Calculated properties

| Compound | Space group | Case | Method | Remark | Result |
|---|---|---|---|---|---|
| electron-attachment-induced dissociation of gaseous SF into S⁻ and a neutral fluorine atom | - | - | ωB97M-V//ωB97X-D3(BJ) | not checked against measurements | thermochemical threshold at 0 K 1.62 eV |
| gas-phase reaction Sb(NEt2)3 → Sb(NEt2)2 + NEt2 | - | - | ωB97M-V//PBE0-D3(BJ) | not checked against measurements | BDE at 298 K 227.1 kJ mol⁻¹; ΔG_rxn at 298 K and 1 bar 162 kJ mol⁻¹; ΔG_rxn at 500 K and 1 bar 118 kJ mol⁻¹; ΔG_rxn at 700 K and 1 bar 74 kJ mol⁻¹ |
| CHNH(a) → CH(a) + NH(a), CoSi(100), Co/Si termination | - | - | rev-vdW-DF2 | this method missed its lab check | E_a from the adsorbed reactant 1.29 eV |
| 2H-calcium digermanide | - | cell and coordinates from the r²SCAN meta-GGA | r2SCAN + spin-orbit coupling | - | ballistic conductance per unit area across the (0001) plane 0.0555 ×10¹⁵ S/m²; ballistic conductance per unit area across the (10-10) plane 0.0692 ×10¹⁵ S/m²; ballistic conductance per unit area across the (11-20) plane 0.0698 ×10¹⁵ S/m²; ballistic conductance per unit area across the (10-11) plane 0.0691 ×10¹⁵ S/m² |
| elementary step *AlF + *H → *Al + *HF over Ir(111) | - | - | r2SCAN+rVV10//rev-vdW-DF2 | the same calculation in rev-vdW-DF2 missed its lab check; a lower minimum lies just before the saddle; no saddle was found on the path; the top lies below the separated reactants or products | energy of the highest point on the proposed path relative to the reactants adsorbed separately 2.60 eV |
| InGaZnO4 (amorphous, low density, 4.75 g/cm³) | - | O atom (bonded to 2 In and 1 Ga at 1.88 to 2.12 Å), non-defective cell, melt-quench realization 4 | HSE06 on r2SCAN geometries | such values missed their lab check; a learned potential made the glass | ¹⁷O NMR quadrupolar coupling parameter C_Q 5.13 MHz |
| glassy SrTiO3 | - | reaction Ti-O + H2O → Ti-OH + H-O of one molecule with one Ti-O bond, single representative site, bond length 1.87 Å, nearest neighbors 4 O for the attacked Ti and 2 Ti and 2 Sr for the leaving O, whose other bonds lie at 89°, 91° and 136° to the breaking bond | r2SCAN+rVV10 | a learned potential made the glass | calculated Γ-point band gap of the cell before the molecule is introduced 3.28 eV; calculated zone-center band gap of the supercell with the intact molecule next to the reaction site 3.25 eV; calculated Γ-point band gap of the product supercell 3.41 eV |
| F-terminated Si(100)-(2×1) (one F per dimer atom) | - | etch step (*O)2(*SiF)SiF + HF(g) → (*O)2SiF2 + *SiHF (HF breaking the Si-Si dimer bond; O inserted in two of its back bonds), 1.18 nm² surface cell | HSE06-D3(BJ)//r2SCAN+rVV10 with a ωB97M-V cluster correction | not checked against measurements | reactant adsorption energy (negative if bound) -0.26 eV; product energy minus the sum of the isolated reactant energies -2.06 eV |
| [Ru(NH3)2(H2O)4]²⁺ dissolved in water | - | octahedral, S = 0 | ωB97M-V/SMD//B3LYP-D4 with no outer waters | - | E_HOMO -8.056 eV; lowest unoccupied MO energy (orbital may be spatially diffuse) 0.394 eV; solvation energy ΔE_solv in implicit solvent -865.2 kJ mol⁻¹; molecular dipole moment referenced to the center of mass 2.85 D |
| glassy ZrO2 | - | one N2 molecule, at rest in the deepest energy well of a single cell, centered 2.19 Å from the closest atom of the undisturbed matrix, with a closest contact of 2.28 Å between N and O | r2SCAN+rVV10 | a learned potential made the glass; for the intact gas, which may also react with the glass | ω_harm of the guest (highest mode, fixed host) 2410 cm-1; 2nd highest harmonic normal-mode frequency of the gas species with the glass network fixed 400 cm-1; 3rd highest guest harmonic frequency in the frozen-host approximation 310 cm-1; 4th highest harmonic eigenfrequency of the guest with the glass immobilised 230 cm-1; 5th highest harmonic eigenfrequency of the guest with the glass immobilised 210 cm-1; 6th highest harmonic eigenfrequency of the guest with the glass immobilised 170 cm-1 |
| cubic diamond (carbon) | - | Sn_{C}, neutral charge state | r2SCAN + T-matrix and Boltzmann transport | this method missed its lab check; rough, as it's largely extrapolated to long waves | κ_ph (T = 300 K, n_def = 1 × 10²¹ cm⁻³) 111 W m-1 K-1 |
| Ni(tmeda)Cl adsorbed on Ni-terminated δ-Ni2Si(100) (axes b < a < c) | - | tmeda: tetramethylethylenediamine | optB88-vdW//rev-vdW-DF2 | the same calculation in rev-vdW-DF2 missed its lab check; some starts fell apart, so it may be short-lived | E_form (ref. Ni(s), CH4(g), NH3(g), HCl(g), H2(g)) 2.31 eV |
| a-HfO2 slab with 6.7 surface OH per nm² | - | reaction O-H* + Hf(MeCp)2Me2 → O-Hf(MeCp)2Me* + CH4 (Hf(MeCp)2Me2 = dimethylbis(methylcyclopentadienyl)hafnium) at a full inhibitor layer of acetic acid (bound by AcOH + OH* → C2H3O2* + H2O; 6.7 per nm²), less one molecule per cell,, A = 1.19 nm², P = 10 Pa | transition-state theory on rev-vdW-DF2//r2SCAN+rVV10 | not checked against measurements; a surface atom is drawn up, over an unknown barrier; an unconfirmed saddle; one patch of a glass that a learned potential made; with estimated vibrations | Arrhenius activation energy of the reaction from the adsorbed state at 250 °C 1.38 eV; log10 of the surface reaction rate constant relative to the adsorbed state, k in s⁻¹, T = 250 °C -0.9; log10 of the backward rate constant (s⁻¹) at 250 °C -10.9; base-10 logarithm of the reactive sticking coefficient, 250 °C -13.7 |
| cubic indium sesquioxide | - | Al_{In}, S6 site of the In sublattice, net charge +2, 1x10^20 defects per cm^3, ignoring scattering by free electrons and holes | HSE06 (partly with r2SCAN force constants) + T-matrix and Boltzmann transport | the same calculation in r2SCAN missed its lab check on dopants that give free carriers; the defect's scattering is probably a little low; rough, as an atom is too loosely held to be harmonic | lattice thermal conductivity at 300 K with defect scattering from force-constant changes only 7.62 W m-1 K-1 |
| amorphous Al2O3 on amorphous InGaZn4O7 | - | O atom (bonded to 1 H at 0.97 Å, 1 Al at 1.88 Å and 1 Zn at 1.92 Å; bonded to the added H; 0.3 Å into the amorphous Al2O3 from the interface) at an O vacancy with added 2 H (charge +4; 0.3 Å into the amorphous InGaZn4O7 from the interface) in a stack | HSE06 ΔSCF | atoms' shifts narrowly missed their lab check; one small model of the interface; includes a wider rearrangement of the stack; atoms move off their sites; the passivant doesn't stay bonded at the defect; includes this model's interface dipole | oxygen 1s binding energy minus its average over the interior of the amorphous InGaZn4O7 lacking the defect 3.03 eV |
| bare Rh(111) | - | surface Rh atom (bonded to 9 Rh, and to 2 C of the adsorbate; 0.2 Å above the adsorbate-free surface's top heavy atom) beside intact adsorbed hexafluoroacetylacetone (enol), coverage 1.01 per nm² | PBEsol ΔSCF on r2SCAN+rVV10 geometries | its lab check passed, but had no case like this | rhodium 3d5/2 electron binding energy below the Fermi level after calibration against a single experimental peak 307.24 eV; ΔE_B(Rh 3d5/2) relative to the substrate line 0.02 eV |
| bare W(110) surface | - | reaction Mo(NMe2)4 → Mo(NMe2)3* + NMe2* (Mo(NMe2)4 = tetrakis(dimethylamido)molybdenum) at a full inhibitor layer of bis(dimethylamino)dimethylsilane (bound by SiMe2(NMe2)2 → SiC4H12N* + C2H6N*; 1.3 per nm²), less one molecule per cell,, A = 1.48 nm², P = 10 Pa | transition-state theory on rev-vdW-DF2//r2SCAN+rVV10 | not checked against measurements; the inhibitors move aside, over an unknown barrier; with estimated vibrations | Arrhenius activation energy of the reaction from the adsorbed state at 250 °C 0.34 eV; log10 of the surface reaction rate constant relative to the adsorbed state, k in s⁻¹, T = 250 °C 9.8; log10 of the backward rate constant (s⁻¹) at 250 °C 5.3; base-10 logarithm of the reactive sticking coefficient, 250 °C 0.0 |
| gas-phase dissociative electron attachment e⁻ + InMe(OH)2 → InMe(OH)⁻ + OH | - | - | CCSD(T)//ωB97X-D3(BJ) | not checked against measurements | thermochemical threshold at 0 K 2.10 eV |
| reactant complex of the gas-phase reaction Al(CH3CH(CH3)O)(CH3)2 + cyclo[NHSiH2NHSiH2] → Al(cyclo[NSiH2NHSiH2])(CH3CH(CH3)O)(CH3) + CH4 | - | singlet; second reactant: a molecular model of a silazane ring of two Si; surface modeled: silicon nitride | ωB97X-D3(BJ) | - | r(Al–C) of the scissile bond 1.97 angstrom; Al–C Mayer BO (bond cleaved in the reaction) 1.09; r(H–N) of the scissile bond 1.01 angstrom; H–N Mayer BO (bond cleaved in the reaction) 0.90; Al–N distance (bond formed in the reaction) 2.02 angstrom; MBO of the Al–N bond that forms in the reaction 0.51 |
| CH3C(CH2)C(CH2)CH2 adsorbed on Ru/Si-terminated CsCl-type RuSi(110) | - | - | rev-vdW-DF2 | this method missed its lab check | ΔE_form (ref. CH4(g) and H2(g)) 5.12 eV |
| a-InZnO (In:Zn = 2:1) | - | In atom (neighbours O at 2.09, 2.10, 2.12, 2.16 and 2.24 Å; nearest metal In at 3.06 Å; 2.15 Å from the defect) at an O vacancy (charge +1; the missing O was bonded to 3 In and 1 Zn; nearest metals In at 1.8 Å, In at 2.2 Å, Zn at 2.2 Å, In at 2.8 Å and In at 3.6 Å) | HSE06 on r2SCAN geometries | a learned potential made the glass; it may ionize in a larger cell; this form is never the stable one in HSE06 | s-channel spin population in the atom's projector augmented-wave sphere 0.014 electrons; p-electron spin moment of the atom within its PAW sphere 0.015 electrons; d-orbital spin population in the atom's PAW sphere 0.008 electrons |
| wurtzite cadmium(II) selenide | P63mc | Mo_{i} | DD-RSH-CAM | a lower state may be missing; this method missed its lab check on levels | ZPL position for electron capture by a center of charge +3 1.11 eV; relaxation energy for electron capture in charge state +3 0.59 eV; ⟨ħω⟩ (e⁻ capture, initial q = +3) 16 meV; lower bound on the Huang–Rhys factor S for electron capture in charge state +3 37.6; classical electron capture barrier ΔE_b (initial charge +3) 0.11 eV; PL peak position for radiative electron capture by the +3 charge state 0.52 eV |
| wurtzite ZnO with Mg on 33.3% of the cation sites | - | (0001) film at -2% biaxial strain, one quasi-random Zn32Mg16O48 cell, single domain | DFT-LDA | the same calculation in r2SCAN+rVV10 missed its lab check | substrate-clamped piezoelectric constant d33,f in the out-of-plane direction 4.59 pm/V |
| Cu3Ge (tricopper germanide) | Pmmn | slip on (001) with slip vector [010], glide-plane interlayer distance 1.48 Å, b the shortest and a the longest cell axis | RPBE on r2SCAN geometries | not checked against measurements | unstable stacking energy, atoms relaxed only perpendicular to the fault plane 1011 mJ/m² |
| zirconium-doped P6₃mc ZnO with 1.39% substitution on the zinc sublattice (5.9×10²⁰ dopant atoms/cm³) | - | periodic dopants in charge state q = 0, undoped lattice parameters from r2SCAN, w/o SOC | DFT (r2SCAN) | not checked against measurements | electron Fermi energy referenced to the conduction band edge 1.203 eV |
| gaseous GaF3(CO) | - | name: carbonyltrifluorogallium | binary-encounter-Bethe (BEB) theory on Hartree-Fock orbitals with an ωB97M-V threshold | not checked against measurements; its ionization threshold is unsure | Maxwellian-averaged ionization rate coefficient at an electron temperature of 2 eV 1.4e-17 m³/s; Maxwellian-averaged ionization rate coefficient at an electron temperature of 3 eV 2.6e-16 m³/s; Maxwellian-averaged ionization rate coefficient at an electron temperature of 5 eV 3.3e-15 m³/s; Maxwellian-averaged ionization rate coefficient at an electron temperature of 10 eV 2.9e-14 m³/s |
| MnP-type RhSi(010) with one adsorbed O atom per cell | - | 142 Å² surface cell | DFT (r2SCAN) | - | mean Si-O bond length between added atoms and substrate 1.71 angstrom |
| α-cristobalite SiO2(101) surface with 4.9 single silanol groups per nm² | - | surface O atom (bonded to 2 Si, and to Mg of the adsorbate; 1.7 Å below the adsorbate-free surface's top heavy atom) beside the adsorbed product of the step Mg-O-H* + HfCl4 → Mg-O-HfCl3* + HCl (earlier: MgCp2 binds at O-H and loses Cp as CpH, then H2O replaces the grafted group's Cp with OH, releasing CpH), adsorbed at a surface density of 0.61 × 10¹⁴ per cm² | HSE06 ΔSCF on r2SCAN+rVV10 geometries | its lab check passed, but had no case like this; the product may have lower forms | E_B(O 1s) (adsorbate-free surface E_vac = 0, calibrated to one experimental line) 538.73 eV; ΔE_B(O 1s) relative to the substrate line 0.78 eV |
| gas-phase dissociative electron attachment e⁻ + SiHMe2Cl → SiHMeCl + CH3⁻ | - | - | PBE0-D3(BJ)//ωB97X-D3(BJ) | not checked against measurements | thermochemical threshold at 0 K 3.86 eV |
| isolated tantalum adatom on an unsupported 2H-WSe2 monolayer | - | - | dielectric-dependent range-separated hybrid r2SCAN | - | largest stable q (signed) 1 e; minimum stable charge state -1 e |
| amorphous oxide with a metal composition of In:Ga:Zn = 3:1:1 | - | Zn atom (bonded to 5 O at 1.97 to 2.15 Å), non-defective cell, melt-quench realization 2 | r2SCAN with semicore states | such values missed their lab check; a learned potential made the glass; the sign means little, as η is near 1 | ⁶⁷Zn quadrupolar coupling constant C_Q 23.5 MHz |
| aqueous-phase scission of the Si-O linkage by F⁻ in the Si(CH3)(OH)2-OH cluster representing a low-κ organosilicate dielectric | - | 3 additional explicit water molecules, 1 M etchant, associative mechanism | ωB97M-V/SMD//B3LYP-D4 | this method missed its lab check | electronic energy of the reactant complex relative to the isolated reactants -61.2 kJ mol⁻¹; ΔE‡_el (separated reactants → TS1, Si-F bond formation) -13.6 kJ mol⁻¹; E_el(adduct intermediate) − E_el(separated reactants) -30.3 kJ mol⁻¹; relative electronic energy of transition state 2 (Si-O scission and H transfer, separated reactants as zero) 9.7 kJ mol⁻¹; electronic energy of the post-reaction complex with respect to the separated reactants -38.8 kJ mol⁻¹ |